Calculations on *Zn(C₂H₅)F → *Zn(C₂H₅) + *F over Pt(111) with RPBE//rev-vdW-DF2 (remark: this method puts whole depositions too far uphill) yield a reaction energy (each species adsorbed separately) of 0.16 eV.

With LC-ωPBE-D3(BJ)/SMD//B3LYP-D4, we obtain for the aqueous cleavage of the Si-N bond of Si(CH3)(NH2)2-NHSiH3 (a cluster model of SiCN) by two HF (3 further explicit waters, etchant at 1 mol/L, its parts already together, associative path) (remark: this method missed its lab check; the change with temperature is unreliable; probably overstates the barrier, as another protonated group would leave first; ωB97M-V's Si-N barriers are far below those from measured etch rates) a log10 of the Eyring rate per bond in s⁻¹ (80 °C, 1 mol/L of preassociated etchant) of 5.7.

With rev-vdW-DF2, we obtain for Sn_3 adsorbed on TMS-functionalized α-cristobalite SiO₂(101) (2.4 O-TMS and 2.4 OH groups per nm²) (lowest form found, unreacted with the surface) (remark: the same calculation in r2SCAN+rVV10 missed its lab check; may include a change of the surface itself; an atom lies within the surface; the program warned about an electronic state) a binding energy per atom against free atoms (positive if bound) of 2.02 eV.

Calculations on Ca_Ga–In_Ga in beta-Ga₂O₃ (charge 0, spin 1/2, on the Ga site with 6 O at a mean 2.00 Å and the Ga site with 6 O at a mean 2.00 Å, about C1 symmetry, nucleus: In with 6 O at 2.08 to 2.21 Å, part of the defect, 5.03 Å from the atom with the most spin) with r2SCAN on HSE06 geometries yield a quadrupole coupling eQVzz/h of ¹¹⁵In of 132 MHz and a net spin on the atom (in its Voronoi cell) of 0.000 electrons.

Calculations on Ge on Si's site near the interface of SiO2 on Si0.75Ge0.25(001) strained to Si (1.6 Å into the amorphous SiO2 from interface 2, at a site bonded to 4 O, Fermi level at the VBM of Si0.75Ge0.25, against Ge and Si) with r2SCAN (remark: one site in one model; not checked against measurements) yield a formation energy (charge 0) of 3.83 eV.

With DLPNO-CCSD(T)/CBS//B3LYP-D4 plus ωB97M-V/SMD solvation, we obtain for the aqueous cleavage of the Si-Ge bond of SiH2(GeH3)-GeH3 (a cluster model of SiGe) by OH⁻ (1 further explicit water, etchant at 1 mol/L, associative path) (remark: this method missed its lab check; the change with temperature is unreliable; with so few waters the barrier may be far off; ωB97M-V's barriers for Ge and SiGe are far above those from measured etch rates) a log10 of the Eyring rate per bond in s⁻¹ (80 °C, 1 mol/L of etchant) of 5.1.

Calculations on a surface Zr atom (bonded to 6 O, and to O of the adsorbate; 1.3 Å below the adsorbate-free surface's top heavy atom) beside intact adsorbed CF3COOH on bare m-ZrO₂(1̄11) surface (coverage 0.75 per nm²) with HSE06 ΔSCF on r2SCAN+rVV10 geometries (remark: its lab check passed, but had no case like this; at best metastable, as a reacted form is lower; a bond of the surface opens; less sure for a transition metal in a compound) yield a core-level Zr 3d5/2 binding-energy shift (relative to the substrate's own line) of 0.17 eV.

Calculations on HCOOH* → CHOH* + O* on Ru(0001) precovered with 9.8 O/nm² (1.02 nm² cell) with RPBE//rev-vdW-DF2 (remark: not checked against measurements) yield a reaction energy (each species adsorbed separately) of 0.82 eV.

Calculations on Nb_Sn–Zn_Sn in cassiterite (O₂Sn) (charge +1, spin 1, about C1 symmetry, nucleus: O with 2 Sn at 2.20 to 2.21 Å and 1 Zn at 2.22 Å, 2.88 Å from the atom with the most spin) with r2SCAN on HSE06 geometries yield a quadrupole coupling eQVzz/h of ¹⁷O of -11.5 MHz and a net spin on the atom (in its Voronoi cell) of 0.822 electrons.

With RPBE//rev-vdW-DF2, we obtain for the reaction AlH3(N(CH3)3)* → AlH3* + N(CH3)3* on Rh(111) precovered with 1.9 acac per nm² (1.57 nm² cell, acac: acetylacetonate) (remark: it may split as it lands; the barrier may be too high, as the path starts above the reactants' lowest state; only an estimate, as no saddle converged) an activation barrier from the adsorbed reactant of 2.44 eV.

Calculations on gaseous Ni(CO)3(py) (name: tricarbonyl(pyridine)nickel) with binary-encounter-Bethe (BEB) theory on G0W0 levels//ωB97X-D3(BJ) (remark: not checked against measurements) yield a total electron-impact ionization cross section at 8 eV of 0.149 Å², a total electron-impact ionization cross section at 10 eV of 0.776 Å², a total electron-impact ionization cross section at 12 eV of 1.70 Å², a total electron-impact ionization cross section at 15 eV of 3.45 Å², a total electron-impact ionization cross section at 20 eV of 8.26 Å² and a total electron-impact ionization cross section at 30 eV of 16.2 Å².

Calculations on Zn₂SnO₄ (P₄₁₂₂) with Zr at 3.12% of the Zn positions and a dopant density of 7.7×10^20 cm^-3 (periodic array of neutral dopants, site beside 6 O, at the undoped r2SCAN lattice, site symmetry 2, no spin-orbit coupling) with TASK on r2SCAN geometries (remark: not checked against measurements; another form is close in energy, and other methods may prefer it) yield a Fermi level above the conduction band edge (undoped host with as many electrons in rigid bands) of 1.286 eV and a density of states at the Fermi level (undoped host with as many electrons in rigid bands) of 2.3e+21 per eV per cm³.

Calculations on an excess oxygen atom in a-Ti₄₂C₁₇N₄₁ (in one cell, at the most stable site, with nearby atoms Ti 1.87, Ti 1.99, Ti 2.01, Ti 2.25 Å away, without zero-point energy) with PBEsol on rescaled r2SCAN geometries (remark: not checked against measurements; a learned potential made the glass) yield a solution energy at the most stable site (per atom, from triplet O2 gas) of -3.55 eV.

Calculations on the aqueous cleavage of the Ge-Si bond of Ge(OH)-Si at a corner of a ten-atom cage cut from silicon and capped with H, as on a (111) face, with Si elsewhere (a cluster model of SiGe) by HF (3 further explicit waters, etchant at 1 mol/L, a second alternative to the lowest path found, direct path with no adduct) with PBE0-D3(BJ)/SMD//B3LYP-D4 (remark: this method missed its lab check; rough, as a constrained structure stands in for a saddle; ωB97M-V's barriers for Ge and SiGe are far above those from measured etch rates) yield a Gibbs energy barrier at 25 °C (largest rise from the reactants or any minimum reached first) of 155.6 kJ/mol.

With HSE06 (partly with r2SCAN force constants) + T-matrix and Boltzmann transport, we obtain for As on N's site in β-Si3N4 (P63/m) (6h N site, charge -2, As relaxed off the site, no free-carrier scattering, 1e20 defects/cm³, averaged over directions) (remark: the same calculation in r2SCAN missed its lab check on dopants that give free carriers; the defect's scattering is probably a little low; may not be converged in the phonon mesh; this method makes the pure crystal's conductivity far too high) a lattice thermal conductivity at 200 K of 87.0 W/(m K), a lattice thermal conductivity at 400 K of 50.6 W/(m K) and a lattice thermal conductivity at 600 K of 38.3 W/(m K).

With HSE06 on r2SCAN geometries, we obtain for C substituting for As at the As core of a 30° Shockley partial in AsB (No. 216) (Burgers vector 1/6⟨112⟩, line along ⟨110⟩, glide plane (111), core structure: glide set, with its core atoms paired along the line, one defect per 13.5 Å of line) (remark: the same calculation in r2SCAN missed its lab check in Si; includes the potential of a charged line, which depends on the cell) a binding energy to the dislocation (positive if they attract, charge -1) of 0.89 eV.